First-principles data

r²SCAN run on (110)-oriented Fe3PtNi2 surface (space group P4/mmm, tetragonal), t_film = 3.6 Å finished: electronic DOS in a window of about ±0.2 eV centered on the Fermi energy = 0.861 states/eV per atom, largest local magnetic moment (spin contribution) = 3.305 μB
MS-PBEl run on Sr3Mg2 (space group P4/mmm), (101) surface, 12.3 Å film finished: work function = 2.7 eV